We ran DFT-r2SCAN on Fe6BSi2 (P-62m) and found that its ΔE_f is -0.27 eV atom⁻¹.
When the PdPt2NiGe2 (11-20) surface (P3m1) (slab thickness = 6.0 Å) is calculated with MACE-MPA-0 (machine-learned potential), the specific surface energy is 1.26 J/m2.
We ran DFT (LDA) on CaRh2Ge2 (P4/nmm) and found that its D(E) averaged from about 0.2 eV below to about 0.2 eV above E_F is 0.454 states/eV per atom.
When a neutral Si vacancy (site 1 of 2) in Mo2Si3C5 (Cm) (30-atom cell) is calculated with r²SCAN+SOC, the D(E) averaged from about 0.4 eV below to about 0.4 eV above E_F is 0.361 states/eV per atom.
When a two-dimensional crystal of Ti2SiAsTe2 (P-4m2) (3-layer slab) is calculated with HSE06+D3(BJ), the D(E) averaged from about 0.2 eV below to about 0.2 eV above E_F is 0.269 states/eV per atom.
We ran DFT-HSE06 on TaNbNi (Fmmm) and found that its D(E) averaged from about 0.4 eV below to about 0.4 eV above E_F is 0.727 states/eV per atom.
When a neutral C interstitial in Cu3AsTe4 (I-42m) (32 atoms per supercell, pure elements as reference) is calculated with DFT-HSE06 (remark: doubtful: it includes the strain energy of another functional's geometry), the ΔE_f is 3.54 eV.
When a Br atom occupying an I lattice site (site 2 of 2) in Na2GaI3 (Immm) (substituted fraction x = 1/27) is calculated with DFT-PBEsol, the energy of substitution is -0.36 eV.
When Ru4IrRh3Co2 (C2) is calculated with DFT-PBEsol, the ρ_calc is 13.20 g cm⁻³, the average nearest-neighbour interatomic distance is 2.531 Å, the length of lattice vector a is 4.550 Å, the b-axis lattice constant is 13.14 Å, the cell parameter along the c axis is 4.551 Å and the β (conventional cell) is 109.0 deg.
When a film with its surfaces parallel to the (100) planes of Cu8Al (roughly 8 Å in thickness, a {110} face of the cubic parent, outermost copper substituted with cobalt) is calculated with DFT-r2SCAN (remark: doubtful), the vacuum work function is 4.23 eV.
We ran BEEF-vdW on the (001) surface of BaMg2Au (Cmcm) (12.6 Å film) and found that its vacuum work function is 3.32 eV.
When a film with its surfaces parallel to the (100) planes of Ca2CuFeO3S (approx. thickness 8 Å, Al instead of the outermost Fe) is calculated with DFT-HSE06, the net magnetic moment μ is 0.31 μB/atom.
We ran DFT-HSE06 on Nb2CN (Imm2) (remark: doubtful: it includes the strain energy of another functional's geometry) and found that its ΔE_f is -0.81 eV atom⁻¹.
We ran rev-vdW-DF2 on neutral antisite S on the Se sublattice (site 2 of 6) in Sn3GeS2Se6 (P3m1) (36-atom supercell) and found that its computed electronic gap between occupied and empty levels is 0.094 eV.
When a neutral vacant Se site (site 2 of 2) in Mo3VS6Se2 (Cm) (24-atom supercell) is calculated with DFT-r2SCAN, the D(E) averaged from about 0.4 eV below to about 0.4 eV above E_F is 0.333 states/eV per atom.
When an Ir atom occupying an Os lattice site in OsSbTe (P2_1/c) (substituted fraction x = 1/16) is calculated with DFT-HSE06 (remark: doubtful: it includes the strain energy of another functional's geometry), the energy of substitution is -0.20 eV.
We ran DFT-r2SCAN on a neutral vacant Te site in Pb2CdSe2Te (Immm) (30-atom supercell) and found that its computed electronic gap between occupied and empty levels is 0.000 eV.
We ran DFT-PBEsol on a neutral vacant Ba site in Ba2IrCuO6 (I4/m) (30-atom supercell) (remark: not the ground state) and found that its D(E) averaged from about 0.4 eV below to about 0.4 eV above E_F is 0.707 states/eV per atom, its spin polarization P close to the Fermi level is 1.76 %, its net μ_spin per cell is 0.600 μ_B and its largest on-site spin moment is 0.551 μ_B.
When the Pt2Ni (0 0 1) surface (I4_1/amd) (slab thickness = 5.7 Å) is calculated with MEAM (force field), the specific surface energy is 2.15 J/m2.
When the La3Pd2Sn4 (0 1 0) surface (C2/m) (slab thickness = 4.7 Å) is calculated with r²SCAN+SOC, the D(E) averaged from about 0.2 eV below to about 0.2 eV above E_F is 0.527 states/eV per atom.
When a neutral vacant Ru site (site 1 of 2) in TiRu3O8 (P2/m) (48 atoms per supercell, pure elements as reference) is calculated with DFT-PBEsol, the ΔE_f is 2.75 eV.
We ran DFT-PBEsol on Ti2Pt3 (Cmcm) and found that its V/N is 15.3 A^3/atom.
We ran DFT (LDA) on an Ag atom occupying a Bi lattice site in Ga2SnBi2 (I4/mmm) (substituted fraction x = 1/10) and found that its D(E) averaged from about 0.4 eV below to about 0.4 eV above E_F is 0.476 states/eV per atom.
We ran DFT-HSE06 on Pb5SnS2Te4 (Pm) and found that its computed widest DOS gap near the Fermi level E_F is 0.834 eV and its computed electronic gap between occupied and empty levels is 0.834 eV.
We ran HISS on the NaTbS2 (11-20) surface (R-3m) (slab thickness = 4.0 Å) and found that its net magnetic moment μ is 1.50 μB/atom.
When HfWTi2C4 (R-3m) is calculated with DFT-HSE06, the D(E) averaged from about 0.4 eV below to about 0.4 eV above E_F is 0.197 states/eV per atom.
When the Fe2Nb2O7 (0 1 0) surface (C2/m) (slab thickness = 8.1 Å) is calculated with DFT-HSE06 (remark: doubtful: this k-mesh is coarse for a metal), the CBM depth below vacuum is 3.29 eV.
We ran DFT-r2SCAN on an As atom occupying a P lattice site in IrPTe (Pca2_1) (substituted fraction x = 1/8) and found that its length of lattice vector a is 6.083 Å, its b-axis lattice constant is 6.115 Å, its cell parameter along the c axis is 6.075 Å, its average distance from the impurity site to the 4 nearest atoms is 2.494 Å and its change in cell volume per atom is 0.861 %.
We ran DFT-PBEsol on the LaIrSbO (1 0 0) surface (P4/nmm) (slab thickness = 6.3 Å) and found that its D(E) averaged from about 0.2 eV below to about 0.2 eV above E_F is 0.530 states/eV per atom.
We ran DFT (LDA) on a Zn atom occupying a Si lattice site (site 2 of 4) in Pd3NiSi4 (Pm) (substituted fraction x = 1/16) (remark: doubtful: it includes the strain energy of another functional's geometry) and found that its energy of substitution is 0.09 eV.
When a neutral H interstitial in AsOF (P2_1) (36 atoms per supercell, pure elements as reference) is calculated with DFT (LDA) (remark: doubtful: it includes the strain energy of another functional's geometry), the ΔE_f is 0.94 eV.
We ran DFT-PBEsol on the (0 0 1) facet of rubidium tetrabromoaurate(III) (P2_1/c) (slab thickness = 17.5 Å) and found that its specific surface energy is 0.08 J/m2.